formula & space group & system & functional & remark & substitution energy [eV] \\
\hline
Ge3Si3N8 & P-6 & O substituting for N (next to 3 Si), 1 in 16 & MACE-MPA-0 (machine-learned potential) & - & -1.95 \\
GaAlO3 & R3c & Ge substituting for Al, 1 in 8 & SevenNet-l3i5 (machine-learned potential) & - & 4.75 \\
α-Ti3AlC2 & - & silicon substitutional on carbon, 1/16 substitution & MACE-MPA-0 (machine-learned potential) & - & 3.54 \\
orthorhombic ordered Sc0.75In0.25N & Cmmm & carbon substitutional on nitrogen (next to 2 In and 4 Sc), 1/16 substitution & LDA & - & 4.24 \\
trigonal ordered Ge0.375Si0.625 & P3m1 & arsenic substitutional on germanium (site 3 of 3), 1/12 substitution & PBE & doubtful & 0.32 \\
rhombohedral BaMgSe2 & R-3m & arsenic substitutional on selenium, 1/14 substitution & PBE & - & 2.48 \\
hexagonal CaNi4PbSi2 & P-6m2 & copper substitutional on nickel (7-fold site), 1/16 substitution & PBEsol & - & 0.57 \\
Sr2CuAsO6 & Fm-3m & Sn substituting for As, 1 in 4 & SevenNet-0 (machine-learned potential) & - & 0.65 \\
GeSi2 & P-3m1 & P substituting for Ge, under +1% of biaxial strain in the (0001) plane ({111} on the underlying cubic axes), 1 in 8 & r2SCAN & doubtful: it includes the strain energy of another functional's geometry & 0.50 \\
TiFeSb & F-43m & Zr substituting for Ti, 1 in 8 & PBE & - & -0.12 \\
MgB2TiO6 & R-3 & Sc substituting for Ti, 1 in 4 & MACE-MPA-0 (machine-learned potential) & - & -0.10 \\
trigonal HfSnSSe3 & P3m1 & bromine substitutional on sulfur, 1/4 substitution & PET-OMat-S+D3(BJ) (machine-learned potential) & - & -0.21 \\
rhombohedral Hf2Zr2CN3 & R-3m & boron substitutional on nitrogen (next to 3 Hf and 3 Zr), 1/12 substitution & WC & doubtful: it includes the strain energy of another functional's geometry & 2.88 \\
orthorhombic IrWO5 & Amm2 & niobium substitutional on tungsten, 1/4 substitution & r2SCAN & - & -2.03 \\
layered hexagonal ScN & - & carbon substitutional on nitrogen, 1/16 substitution & SevenNet-l3i5 (machine-learned potential) & - & 3.52 \\
orthorhombic Ag5PS4Cl2 & Amm2 & silicon substitutional on phosphorus, 1/4 substitution & r2SCAN & - & -0.59 \\
monoclinic Sn2PtS2Se4 & Cm & phosphorus substitutional on sulfur (next to 2 Pt and 1 Sn), 1/6 substitution & PBE+D3(BJ) & - & 0.93 \\
orthorhombic CSi7 & Amm2 & arsenic substitutional on carbon, 1/4 substitution & PBEsol & - & -1.90 \\
monoclinic Mg3PAs & Pm & silver substitutional on magnesium (site 2 of 3), 1/18 substitution & PBEsol & - & 1.50 \\
MnP-type PdSi & Pnma & antimony substitutional on silicon, 1/16 substitution & PBE & - & 0.99 \\
TaNbN & P3m1 & Se substituting for N, 1 in 9 & SCAN & doubtful: it includes the strain energy of another functional's geometry & 4.71 \\
A-La2O3 & - & phosphorus substitutional on oxygen (4-fold site), 1/18 substitution & r²SCAN+D3(BJ) & doubtful: it includes the strain energy of another functional's geometry & 7.83 \\
zinc-blende AlAs & F-43m & zinc substitutional on aluminum, 1/16 substitution & PBEsol & doubtful: it includes the strain energy of another functional's geometry & 1.41 \\
orthorhombic CdInAlO4 & Imma & antimony substitutional on cadmium, 1/4 substitution & PBEsol+D3 & - & 2.01 \\